r2SCAN+rVV10 on rev-vdW-DF2 geometries predicts that an ordered monolayer of the phosphonic acid C6H7O3P (R-PO(OH)2 → RPO3* + H2, R = phenyl) on (0001) face of bare ruthenium (packing density 4.54 molecules/nm², 2 per supercell) (remark: not checked against measurements) has a monolayer formation energy per molecule from the uncoated substrate and the vapor (negative values favorable) of -2.52 eV and a work function of the surface without the monolayer of 5.16 eV. optB88-vdW on rev-vdW-DF2 geometries predicts that an ordered monolayer of the phosphonic acid C10H6F17O3P (R-PO(OH)2 → RPO3H* + ½ H2, R = 1H,1H,2H,2H-perfluorodecyl) on clean TiN(100) surface (packing density 3.74 molecules/nm², 2 per supercell) (remark: not checked against measurements) has a monolayer formation energy per molecule from the uncoated substrate and the vapor (negative values favorable) of -4.25 eV. rev-vdW-DF2 gives an ordered monolayer of the phosphonic acid C6H7O3P (R-PO(OH)2 → RPO3H* + ½ H2, R = phenyl) on (110) face of bare tungsten (packing density 4.04 molecules/nm², 2 per supercell) (remark: not checked against measurements) a monolayer formation energy per molecule from the uncoated substrate and the vapor (negative values favorable) of -3.04 eV, an areal reaction energy ΔE/A (uncoated surface and gas as reference, ΔE < 0 favorable) of -12.3 eV/nm² and a work function of the surface without the monolayer of 5.07 eV. r2SCAN+rVV10 on rev-vdW-DF2 geometries predicts that an ordered monolayer of the alcohol C8H18O (R-OH → RO* + H*, R = octyl, H* on a surface anion) on bare α-Al2O3(0001) slab (packing density 5.11 molecules/nm², 1 per supercell) (remark: not checked against measurements) has a monolayer formation energy per molecule from the uncoated substrate and the vapor (negative values favorable) of -2.29 eV. rev-vdW-DF2 predicts that an ordered monolayer of the thiol C6H5F9S (R-SH → RS* + ½ H2, R = 1H,1H,2H,2H-perfluorohexyl) on bare Cu(111) (2.6 molecules per nm², 1 per cell) (remark: not checked against measurements; without the metal adatoms that real thiolates bind) has a monolayer formation energy per molecule from the uncoated substrate and the vapor (negative values favorable) of -1.43 eV and an areal reaction energy ΔE/A (uncoated surface and gas as reference, ΔE < 0 favorable) of -3.7 eV/nm². optB88-vdW on rev-vdW-DF2 geometries predicts that an ordered monolayer of the phosphonic acid C8H19O3P (R-PO(OH)2 → RPO3H* + ½ H2, R = octyl) on (110) face of bare molybdenum (packing density 4.77 molecules/nm², 1 per supercell) (remark: not checked against measurements) has a monolayer formation energy per molecule from the uncoated substrate and the vapor (negative values favorable) of -3.80 eV. optB88-vdW on rev-vdW-DF2 geometries predicts that an ordered monolayer of the amine C8H19N (R-NH2 → RNH2*, R = octyl) on bare (001)-oriented monoclinic WO3 surface (packing density 3.69 molecules/nm², 2 per supercell) (remark: not checked against measurements) has a monolayer formation energy per molecule from the uncoated substrate and the vapor (negative values favorable) of -2.46 eV. optB88-vdW on rev-vdW-DF2 geometries predicts that an ordered monolayer of the amine C12H27N (R-NH2 → RNH2*, R = dodecyl) on bare monoclinic HfO2(-111) (4.58 molecules per nm², 2 per cell) (remark: not checked against measurements) has a monolayer formation energy per molecule from the uncoated substrate and the vapor (negative values favorable) of -2.40 eV. rev-vdW-DF2 gives an ordered monolayer of the carboxylic acid C5H10O2 (R-COOH → RCOO* + H*, R = butyl, H* on a surface anion) on bare anatase TiO2(101) (5.17 molecules per nm², 2 per cell) (remark: not checked against measurements; protons moved, so the layer isn't quite the equation's product) a monolayer formation energy per molecule from the uncoated substrate and the vapor (negative values favorable) of -1.48 eV and an areal reaction energy ΔE/A (uncoated surface and gas as reference, ΔE < 0 favorable) of -7.7 eV/nm². rev-vdW-DF2 predicts that an ordered monolayer of the alcohol C4H10O (R-OH → RO* + H*, R = butyl, H* on a surface anion) on clean Cu2O(111) surface (packing density 4.84 molecules/nm², 3 per supercell) (remark: not checked against measurements; a non-stoichiometric surface may be more stable; not every molecule is bonded to the surface; protons moved, so the layer isn't quite the equation's product; includes a rearrangement of the surface) has a monolayer formation energy per molecule from the uncoated substrate and the vapor (negative values favorable) of -1.28 eV and an areal reaction energy ΔE/A (uncoated surface and gas as reference, ΔE < 0 favorable) of -6.2 eV/nm². optB88-vdW on rev-vdW-DF2 geometries predicts that an ordered monolayer of the phosphonic acid C6H7O3P (R-PO(OH)2 → RPO3* + H2, R = phenyl) on (0001) face of bare cobalt (packing density 4.76 molecules/nm², 2 per supercell) (remark: not checked against measurements) has a monolayer formation energy per molecule from the uncoated substrate and the vapor (negative values favorable) of -2.15 eV.